We ran r2SCAN molecular dynamics on a recoiling N atom in gallium nitride in P63mc, hexagonal (wurtzite structure, bonded to 4 Ga, 192-atom cell at 0 K, kicked about 3° off [11-20], 38° from pointing at a bonded neighbour, on a line that passes 0.2 Å from the N atom 3.2 Å ahead) (remark: not checked against measurements; may be off, as a trajectory didn't conserve energy well; from the kinematics of one head-on collision with a free atom) and found that its minimum H ion energy to give the threshold recoil (for any lasting damage) is 59.9 eV, its minimum He ion energy to give the threshold recoil (for any lasting damage) is 21.7 eV, its minimum B ion energy to give the threshold recoil (for any lasting damage) is 15.3 eV, its minimum F ion energy to give the threshold recoil (for any lasting damage) is 15.4 eV, its minimum Ar ion energy to give the threshold recoil (for any lasting damage) is 19.5 eV and its minimum As ion energy to give the threshold recoil (for any lasting damage) is 28.3 eV.

When an N atom (bonded to 2 C and Mo, and to Hf of the surface) of intact adsorbed Mo(NMe2)4 on non-crystalline HfO2 carrying 6.7 OH per nm² of surface (coverage 0.84 per nm²) is calculated with r2SCAN ΔSCF on r2SCAN+rVV10 geometries (remark: its lab check passed, but had no case like this; one small patch, and a learned potential made the glass; a lower magnetic state wasn't used; at best metastable, as a reacted form is lower), the core-level N 1s binding energy (from the vacuum level of the adsorbate-free surface, calibrated to one measured line) is 402.20 eV.

We ran RPBE on a carbon adatom on aluminum (100) (remark: not checked against measurements) and found that its adsorption energy from the free atom (negative if bound) is -6.649 eV.

We ran rev-vdW-DF2 on loss of one F atom from adsorbed PF2 to the surface, forming PF* and F*, on Al-terminated NiAl(100) (remark: this method missed its lab check; an adsorbate has partly split; further bonds break past the saddle) and found that its activation barrier from the adsorbed reactant is 0.03 eV.

We ran GGA-PBEsol on O diffusion along the Σ19 (116)[1-10] symmetric tilt grain boundary in bcc Mo (remark: the same calculation in r2SCAN missed its lab check) and found that its energy of the substitutional O above the most stable state of O there is 0.93 eV and its energy of the interstitial O above the most stable state of O there is 0.00 eV.

We ran PBEsol on HSE06 geometries on a Si dangling bond (backed by three C) with N in place of the Si (charge +1; spin moment 1 μB; 1.2 Å into the 4H-SiC from the interface at the Si face (0001) of 4H-SiC; nearest its centre are N at 0.0 Å, C at 1.5 Å and C at 1.5 Å) in a stack of SiO2 on 4H-SiC(0001) and (000-1) (remark: atoms' shifts narrowly missed their lab check; one small model of the interface) and found that its initial-state Si 2p binding-energy shift caused by the defect (mean over 2 atoms 3.0 Å from the defect's centre) is 0.64 eV, its initial-state Si 2p binding-energy shift caused by the defect (one atom 3.1 Å from the defect's centre) is 0.69 eV, its initial-state Si 2p binding-energy shift caused by the defect (one atom 3.2 Å from the defect's centre) is 0.67 eV, its initial-state C 1s binding-energy shift caused by the defect (one atom 3.2 Å from the defect's centre) is 0.45 eV, its initial-state Si 2p binding-energy shift caused by the defect (one atom 3.3 Å from the defect's centre) is 0.78 eV and its initial-state C 1s binding-energy shift caused by the defect (mean over 2 atoms 3.3 Å from the defect's centre) is 0.46 eV.

We ran r2SCAN + T-matrix on hydrogen at the antimony position in aluminum antimonide in F-43m, cubic (charge -2, H relaxed off the site, like an interstitial beside a vacancy) (remark: not checked against measurements; the defect's scattering is probably a little low; a charged defect's resonance can depend on the cell's size; rough, as an atom is too loosely held to be harmonic) and found that its lowest resonant phonon-scattering frequency (sharp or broad, from the scattering phase shifts) is 0.89 THz.

When the gas-phase formation of Rh(CH3)(CO)2 and In(CH3)2Cl from RhCl(CO)2 and In(CH3)3 via ligand exchange is calculated with ωB97M-V//ωB97X-D3(BJ) (remark: not checked against measurements), the reaction enthalpy at 298 K is -23.1 kJ/mol, the Gibbs energy of reaction at 100 °C and 1 bar is -22.2 kJ/mol, the Gibbs energy of reaction at 200 °C and 1 bar is -22.1 kJ/mol, the Gibbs energy of reaction at 300 °C and 1 bar is -21.9 kJ/mol and the Gibbs energy of reaction at 400 °C and 1 bar is -21.8 kJ/mol.

We ran r²SCAN on Ta substituting for Sc at the Σ5 (310)[001] symmetric tilt grain boundary in L1_2-Al3Sc (substituting on the most open Sc site, one solute atom per 1.06 nm²) (remark: not checked against measurements) and found that its segregation energy from a substitutional site in bulk Al3Sc (negative if bound) is 0.50 eV.

When a surface O atom (bonded to Zn, and to In of the adsorbate; 0.7 Å above the adsorbate-free surface's top heavy atom) beside the adsorbed product of the step O-H* + In(NMe2)3 → O-In(NMe2)2* + HNMe2 on hydroxylated wurtzite ZnO(0001) (5.6 bridging OH/nm²) (coverage 0.92 per nm²) is calculated with PBEsol ΔSCF on r2SCAN+rVV10 geometries (remark: its lab check passed, but had no case like this; the slab has an unscreened polarization field; the slab's own field lowers the top's lines by roughly 0.2 eV against the substrate's; the product may have lower forms), the core-level O 1s binding energy (from the vacuum level of the adsorbate-free surface, calibrated to one measured line) is 531.93 eV and the core-level O 1s binding-energy shift (relative to the substrate's own line) is -1.59 eV.

When a single Sb impurity in phosphosilicate glass at 1 P : 8 Si (Fermi level at mid-gap) is calculated with PBEsol on r2SCAN geometries (remark: not checked against measurements; the glass is a bond-switching model), the most stable charge state is 1 e.

We ran r2SCAN+rVV10 on a bilayer of WSiGeN4 (N-Si-N-W-N-Ge-N from the bottom) on MoSi2N4 in AbBcBbA CbBaBbC stacking (sites lettered from the bottom, anions in capitals, strained to a common lattice) (remark: not checked against measurements) and found that its energy relative to AbBcBbA BaAcAaB stacking is 44.37 meV per unit cell, its interlayer spacing between the facing atomic planes is 3.128 Å, its electrostatic potential step (vacuum above minus below) is -556.0 mV, its interlayer shear mode of rigid layers is 8.7 cm-1, its interlayer breathing mode of rigid layers is 28.1 cm-1 and its electron transfer from the lower layer to the upper is -0.02 ×10¹² cm⁻².

When CH3CH2OH* + Cl* → CH3CH2O* + HCl* over Ir(111) at an Cl precoverage of 7.8 per nm² (1.03 nm² cell) is calculated with RPBE//rev-vdW-DF2 (remark: the barrier may be too high, as the path starts above the reactants' lowest state; the layer rearranges into a higher form than its reference, and a lower one may exist; the search may have missed a lower arrangement of the layer; it binds differently on the clean surface), the energy of the transition state less that on the clean surface, both relative to the gas is 1.74 eV.

When RuCl2(CO)3 on CH3CH(CH2)CH3-covered, Al-terminated RuAl(100) (CH3CH(CH2)CH3 coverage 1.9 nm⁻²) (1.07 nm² cell) is calculated with rev-vdW-DF2 (remark: it may split as it lands), the shortest bond from adsorbate Ru to surface Al is 2.80 Å, the shortest bond from adsorbate O to surface Al is 2.09 Å, the shortest bond from adsorbate Cl to surface Al is 2.32 Å, the longest Ru-C bond length within the adsorbate is 1.96 Å, the longest C-O bond length within the adsorbate is 1.20 Å and the longest Ru-Cl bond length within the adsorbate is 2.60 Å.

We ran r²SCAN on an O atom (bonded to 1 Ga and 3 Zn; 3.76 Å from the defect) at interstitial H (charge -1; as H on metal; nearest metals Ga at 1.6 Å, Zn at 2.1 Å, In at 2.8 Å, Zn at 3.0 Å and Zn at 3.2 Å) in amorphous mixed oxide of indium, gallium and zinc in the atomic proportions 1:2:1 (remark: such values missed their lab check; a learned potential made the glass; usually not the lowest form at this charge) and found that its quadrupole coupling C_Q of ¹⁷O is 2.20 MHz and its field-gradient asymmetry η is 0.76.

When the reaction Ga* + 3 F* + 3 Hhfac(g) → Ga vacancy + Ga(hfac)3(g) + 3 HF(g) at a top Ga atom (originally bonded to 6 F) on sixfold-coordinated site on GaF3(01-12) (2.01 nm² cell) is calculated with HSE06-D3(BJ)//r2SCAN+rVV10 (remark: r2SCAN+rVV10 missed its lab check on which materials etch), the overall reaction energy per atom removed is 2.68 eV.